Simulation summary

Crystal  Symmetry  Case  lab value  Functional  Result
Ge2Si  I-4m2  -1% (001) biaxial strain  -  r2SCAN meta-GGA  lattice parameter a 3.912 Å; c-axis lattice parameter 16.86 Å; D_calc 4.464 g/cm³; average nearest-neighbor distance 2.401 Å; min. Ge–1NN distance 2.394 Å; longest Ge bond length in the first coordination shell 2.432 Å
InGaAl4N6  Cm  +0.8% (100) biaxial strain  -  DFT (PBEsol)  elastic strain energy 1.461 meV atom⁻¹; average in-plane stress (tensile positive) 2.664 GPa
zircon-type yttrium orthovanadate  -  +3% [110] uniaxial strain  unstrained YVO4 (I41/amd): density 4.22 g/cm³ (298 K); unstrained YVO4 (zircon, I41/amd): a = 7.123, c = 6.291 Å  DFT (PBEsol)  lattice parameter a 7.137 Å; c-axis lattice parameter 6.233 Å; D_calc 4.271 g/cm³; average nearest-neighbor distance 1.809 Å; min. V–1NN distance 1.711 Å; longest V bond length in the first coordination shell 1.711 Å
cubic perovskite cesium lead trifluoride  -  -  -  HSE06@PBE  theoretical band gap 3.97 eV